According to harmonic transition-state theory on RPBE//rev-vdW-DF2, CH₃CH₂CH₂CH₃(a) → CH₃CH₂CH₂CH₂(a) + H(a) on NiAl(110)-Al/Ni (remark: the reactant is unbound in this method, so this means little) has a log10 of the forward rate constant in s⁻¹ (200 °C) of -4.2, a log10 of the forward rate constant in s⁻¹ (300 °C) of -1.4 and a log10 of the forward rate constant in s⁻¹ (400 °C) of 0.6.

According to r²SCAN with semicore states, amorphous InGaZnO4 (cooled at 270 K/ps) (defect-free) (remark: such values missed their lab check; a learned potential made the glass) has a mean size of the quadrupole coupling C_Q of ¹⁷O (mean over 8 quenched samples) of 3.75 MHz, a mean size of the quadrupole coupling C_Q of ¹⁷O (lowest of 8 quenched samples) of 3.50 MHz, a mean size of the quadrupole coupling C_Q of ¹⁷O (highest of 8 quenched samples) of 4.04 MHz, a scatter (1σ) of the mean size of the quadrupole coupling C_Q of ¹⁷O (over 8 quenched samples) of 0.16 MHz, a mean size of the quadrupole coupling C_Q of ⁶⁷Zn (mean over 8 quenched samples) of 24.6 MHz and a mean size of the quadrupole coupling C_Q of ⁶⁷Zn (lowest of 8 quenched samples) of 19.8 MHz.

At the r²SCAN on r²SCAN+rVV10 geometries level, an S atom (in a molecule with no bond to the surface; bonded to H and C; accepting 2 H bonds from O) of intact adsorbed HexSH on amorphous SiO₂ with a surface OH density of 4.1 nm⁻² (adsorbate coverage of 0.69 per nm²) (remark: one small patch, and a learned potential made the glass; the surface is metastable, as it has a lower form) shows a Bader charge of S (ground state) of -0.08 e, a Bader charge of S (with the core hole, counting its charge) of -0.08 e and an adsorbate's gain of Bader electrons with the core hole (which overstates the charge transfer) of 0.13.

At the r²SCAN + dilute-defect thermodynamics level, TiSi₂ (titanium disilicide) (Cmcm, orthorhombic) (off-stoichiometric, +0.2 at.% Si) (remark: this method missed its lab check on diffusion in compounds) shows an effective activation energy at 300 °C of diffusion by the Si vacancy, formation plus migration (along b) of 3.12 eV and an effective activation energy at 300 °C of diffusion by the Si interstitial, formation plus migration (along b) of 5.26 eV.

At the DFT-HSE06 level, the Mg_Al defect in w-aluminium nitride (charge 0, spin 1/2, about C3v symmetry, nucleus: Al with 4 N at 1.87 to 1.91 Å, 1.91 Å from the atom with the most spin, mean of 3 alike) (remark: the isotropic part lacks core polarization) shows an isotropic ²⁷Al hyperfine coupling a of -25.8 MHz and an axial ²⁷Al hyperfine coupling b (A∥ = a + 2b) of 1.05 MHz.

According to r²SCAN with semicore states, a Zn atom (bonded to 4 O at 1.90 to 2.05 Å) in non-crystalline In–Ga–Zn oxide with [In]:[Ga]:[Zn] = 2:2:1 (quenched structure 8, no defects) (remark: such values missed their lab check; a learned potential made the glass) has a quadrupole coupling C_Q of ⁶⁷Zn of 26.0 MHz.

According to ωB97X-D3(BJ), gaseous BF(OH)2⁺ (doublet, cation of: fluorodihydroxyborane) has a B-F distance of 1.276 Å, a B-O distance (center to ligand) of 1.390 Å, a smallest F-B-O angle of 128 degrees, a largest F-B-O angle of 131 degrees and a O-B-O angle of 101 degrees.

At the HSE06-D3(BJ)//r²SCAN+rVV10 with a CCSD(T) cluster correction level, the reaction SiHCl3(g) → SiCl3* + H* (dissociative adsorption) at two bonded surface atoms (bare Si and bare Si) on Si(110) surface with all other surface sites capped by H (surface cell area 1.25 nm²) (remark: not checked against measurements) shows an adsorption energy before reaction (negative if bound) of -0.45 eV and a reaction energy (from the separated reactants to the product) of -2.32 eV.